With DFT (r2SCAN), we obtain for the (010) facet of LiNa$_{3}$O$_{5}$W in P$\bar{1}$ (11.4 Å slab) a CBM depth below vacuum of 0.97 eV. Calculations on Fe$_{2}$Ni in Pnma with DFT (r2SCAN) yield a lattice parameter a of 5.131 Å, a b lattice parameter of 3.491 Å, a c lattice constant of 7.664 Å, a density ρ of 8.245 g cm⁻³, an average nearest-neighbor distance ⟨d$_{NN}$⟩ of 2.464 Å and a minimum distance between any two atoms of 2.459 Å. With hybrid DFT (HSE06), we obtain for the (100) surface of Cs3ReO4 in I-42m (13.4 Å film) a computed E$_{g}$ (direct) of 2.209 eV. With r2SCAN+rVV10, we obtain for a neutral Cr vacancy (next to 9 Cr and 5 V) in V3Cr5 in P4/mmm (32-atom cell) a density of states within about 0.4 eV of the Fermi energy of 0.814 states/eV per atom. With BLYP, we obtain for the (101) surface of Ta5WRu4 in P4/mmm (9.4 Å film) (remark: doubtful: it includes the strain energy of another functional's geometry) a surface formation energy of 2.22 J m-2. With DFT (r2SCAN), we obtain for Ag$_{2}$GaIn$_{2}$Sn$_{3}$ in C222 (remark: doubtful: the cell and its end members may not have kept one structure) an energy of mixing ΔE$_{mix}$ (reference states: Ag$_{2}$In$_{3}$Sn$_{3}$ and Ag$_{2}$Ga$_{3}$Sn$_{3}$, both in space group C222) of 4.037 meV per atom. Calculations on CaMgSb$_{2}$ in Pmmn with DFT (PBEsol) yield a Voigt–Reuss–Hill shear modulus of 26.61 GPa, an isotropic Young's modulus in the Voigt–Reuss–Hill (VRH) scheme of 65.50 GPa, an elastic stiffness coefficient c$_{11}$ of 89.27 GPa, an elastic stiffness coefficient c$_{12}$ of 38.80 GPa, an elastic stiffness coefficient c$_{13}$ of 15.83 GPa and an elastic stiffness coefficient c$_{33}$ of 60.27 GPa. Calculations on the Br$_\text{O}$ defect in Fe$_{2}$O$_{3}$ in R$\bar{3}$c (1 in every 24 substituted) with HISS yield a largest atomic spin magnetic moment of 4.206 Bohr magnetons. Calculations on Ir$_{2}$NiZr in P4/mmm with DFT (LDA) yield a density of states within about 0.4 eV of the Fermi energy of 0.800 states/eV per atom. Calculations on Ga substituting for Au in CaPd2Au4 in I4/mmm (1 in 16) with DFT (r2SCAN) yield a lattice parameter a of 6.919 Å, a c lattice constant of 5.391 Å, a mean dopant–neighbour distance over the 9 closest atoms of 2.777 Å and a ΔV$_{atom}$/V$_{atom}$ of -0.490 %. Calculations on the v$_\text{Al}^{0}$ defect (8-fold site) in Al$_{4}$CoRh$_{3}$ in P4/mmm (32 atoms/cell) with HSEsol yield a density of states within about 0.4 eV of the Fermi energy of 0.178 states/eV per atom, a spin polarization ratio near the Fermi energy of 12.35 %, a net spin magnetic moment per cell of 2.578 Bohr magnetons and a largest atomic spin magnetic moment of 1.176 Bohr magnetons. Calculations on the (001) surface of Ti2Ni3 in Cmcm (6.4 Å film) with MACE-MPA-0 (machine-learned potential) yield a surface formation energy of 1.67 J m-2. Calculations on the v$_\text{Te}^{0}$ defect (site 1 of 4) in ordered Cd$_{0.75}$Zn$_{0.25}$Te in Pmc2$_{1}$ (pure-element reservoirs, 32-atom supercell) with DFT (PBEsol) yield an E$_{form}$ of 2.46 eV. With DFT (r2SCAN), we obtain for the (001) facet of rock-salt AsIn in Fm$\bar{3}$m (11.3 Å slab) (remark: doubtful) a density of states within about 0.2 eV of the Fermi energy of 0.495 states/eV per atom. With DFT (r2SCAN), we obtain for the Ga$_\text{Pt}^{0}$ defect (next to 2 Ga, 8 Pt and 2 Ti) in GaPt$_{6}$Ti in P4/mmm (pure-element reservoirs, 32-atom supercell) (remark: doubtful) an E$_{form}$ of -0.39 eV. Calculations on the (010) facet of Co$_{2}$Ni$_{3}$Pd$_{2}$ in Imm2 (8.8 Å slab) with SOGGA yield a magnetization M of 0.95 μB per atom.